First-principles data

## Si with 1 As and 1 C added and 3 host atom(s) removed (configuration 393458)
PBEsol results
E − E_start: -0.61 eV